crystal & system & method & remark & ΔE$_{rxn}$ per molecule (vs uncoated surface + gas, negative if favourable) [eV] & bare-substrate work function [eV] \\
\hline
bare Cu(111) surface & ordered monolayer of the phosphonic acid C12H27O3P (R-PO(OH)2 → RPO3* + H2, R = dodecyl), 3.64 molecules per nm², 1 per cell & BEEF-vdW on rev-vdW-DF2 geometries & not checked against measurements & -0.62 & 4.99 \\